DFT (r2SCAN) predicts that L12 Ni3Ge [Pm-3m] has a shear modulus of 99 GPa and a Young's modulus of 257 GPa.